Q: What does r2SCAN give for a randomly substituted solid solution of Cu₂ZrIn₀.₇₅Al₀.₂₅ in Fm-3m?
A: The V/N is 16 Å^3/atom.

Task: estimate the r2SCAN result for a random alloy of Al2.5Co1.5C3 in R-3m (remark: One of its two starts of the spins gave no result, and may have been far lower, so its energies are only upper limits).
Answer: V/N 11 Å^3/atom

Q: What does r2SCAN+U give for a randomly substituted solid solution of CaV₀.₅Rh₀.₅O₃ in Pnma?
A: The V/N is 11 Å^3/atom.

Q: What does r2SCAN give for a randomly substituted solid solution of Sc₀.₇₃₃Y₀.₂₆₇S in Fm-3m?
A: The V/N is 19 Å^3/atom.